formula; space group; theory; energy of formation [eV per atom]
UCu2K2Se4; C2/m, No. 12; r²SCAN+rVV10; -1.2
Am2Pd3AuSi4; P-4m2; DFT-r2SCAN; -0.7
BiZr3; P21/m, No. 11; DFT-r2SCAN; -0.3
C6H12N4O6; P21/c, No. 14; r²SCAN+rVV10; -0.6
Au2MgSc2; P4/mbm, No. 127; DFT-r2SCAN; -0.7
AlPdNiSc; F-43m, No. 216; DFT-r2SCAN; -0.8
LaAs3; C2/m, No. 12; DFT-r2SCAN; -0.8
C15H17ClN2O; P-1, No. 2; r²SCAN+rVV10; -0.2
AgCs2Cl7; I4/mmm, No. 139; r²SCAN+rVV10; -1.2
Al4Zn2Ba3; C2/m, No. 12; DFT-r2SCAN; -0.3
Sn2Pb2LiK3; Cmcm, No. 63; DFT-r2SCAN; -0.4
MnRh14Cu; P4/mmm; DFT-r2SCAN; 0.0
Ca2Cr2O7; P-1; r²SCAN+U; -2.5
Ca2CuSn6; Amm2; DFT-r2SCAN; -0.3
Ni9Y2Sr; R-3m, No. 166; DFT-r2SCAN; -0.2
FeMnCr; I4mm, No. 107; DFT-r2SCAN; 0.1
Ir3Rh3V2; Pm, No. 6; DFT-r2SCAN; -0.5
AuTlBr3; Cmc21, No. 36; r²SCAN+rVV10; -0.5
PbZrB2O6; R-3c, No. 167; DFT-r2SCAN; -2.7
Pt7SrBa2B2; R-3m, No. 166; DFT-r2SCAN; -0.8
Ba4As2S; I-42d, No. 122; r²SCAN+rVV10; -1.7
Ga3ZnY3Ge2; P-62m, No. 189; DFT-r2SCAN; -0.7
AgBa3I2; C2/m, No. 12; r²SCAN+rVV10; -1.1
Cd2TlLiBr6; C2/c, No. 15; r²SCAN+rVV10; -1.1
K2SnS3; P-1; r²SCAN+rVV10; -1.1
VFe6Al; P4/mmm; DFT-r2SCAN; -0.1
InKRb2Cl6; P21/c, No. 14; r²SCAN+rVV10; -2.0
Y4AsPSe2; P2/m; DFT-r2SCAN; -2.0
IrRhMnTi; F-43m, No. 216; DFT-r2SCAN; -0.8
RuCo2W; P4/mmm, No. 123; DFT-r2SCAN; 0.1
Cr3K4Cl10; I4/mmm, No. 139; r²SCAN+U+rVV10; -1.8
AlPdCa; Imma, No. 74; DFT-r2SCAN; -0.7